First-principles data

Within r2SCAN, CsScMnCl₆ (#149) (using the CsScMnBr₆ cell parameters) is found to have a maximum local spin moment of 4.563 μB.

Within vdW-DF-cx, CaAgBi₂ (#129) is found to have a theoretical energy band gap of 0.00 eV.

Within PBEsol+DMFT, Ti₄Ru₂Fe₄Ir₂Zn₃Ga (#42) (at a pressure of 6 GPa) is found to have a largest screened d-shell local moment in the paramagnetic phase of 1.384 μB, a max. d-shell μ_inst of 2.107 μB and a quasiparticle mass renormalization of 1.957.

Within rVV10, Co₃AgAl₄ (#156) (using the Co₃CuAl₄ cell parameters) is found to have an elastic stiffness coefficient c13 of 90.79 GPa, an elastic stiffness coefficient c33 of 272.1 GPa, an elastic stiffness coefficient c44 of 42.77 GPa, a maximum local spin moment of 1.262 μB and a Poisson's ratio ν_H in the Hill approximation of 0.345.

Within PET-MAD-S 1.6 (machine-learned potential), CuIn₃As₂S₂ (#115) (remark: without LO-TO splitting) is found to have a highest optical phonon frequency at Γ of 305 cm^-1.

Within LDA, Au₃BiSe₄ (#12) is found to have an average DOS within approximately ±0.2 eV of the Fermi level of 0.276 states/eV per atom.

RuAgCo2Al4 (I4/mmm) was studied in r2SCAN, where its average DOS within approximately ±0.2 eV of the Fermi level equals 0.335 states/eV per atom, its Voigt–Reuss–Hill shear modulus equals 101.7 GPa, its VRH Young's modulus equals 256.9 GPa, its elastic stiffness coefficient c11 equals 312.5 GPa, its elastic stiffness coefficient c12 equals 104.8 GPa and its elastic stiffness coefficient c13 equals 138.7 GPa.

Within HSE06, PbZnSe2 (P4/mmm) is found to have a theoretical energy band gap of 0.00 eV.

Within PBEsol, Ti₃VAl₂N₂ (#156) is found to have an average DOS within approximately ±0.4 eV of the Fermi level of 0.498 states/eV per atom.

Within Stillinger-Weber (force field), Zn₈SeS₃Te₄ (#5) (remark: without LO-TO splitting) is found to have a highest optical phonon frequency at Γ of 428 cm^-1.

Within TM, CaCuAsF (#129) (remark: doubtful) is found to have an average DOS within approximately ±0.2 eV of the Fermi level of 0.360 states/eV per atom.

Within r2SCAN, BaCo₂Ge (#194) (at a pressure of 1.5 GPa) (remark: doubtful) is found to have a magnetization M of 0.83 Bohr magnetons per atom.

Within HSE06, Sn2ZrS3Te3 (P3m1) (remark: doubtful: it includes the strain energy of another functional's geometry) is found to have a formation energy per atom of -0.59 eV atom⁻¹.

Xe (Im-3m) (at 2 GPa) was studied in LDA+SOC, where its directionally averaged hole effective mass (harmonic mean) equals 0.886 m₀.

TiGe (#198) was studied in MACE-MPA-0 (machine-learned potential), where its formation energy per atom equals -0.50 eV atom⁻¹.

Within r2SCAN, CdAsP (#5) is found to have an average DOS within approximately ±0.2 eV of the Fermi level of 0.283 states/eV per atom.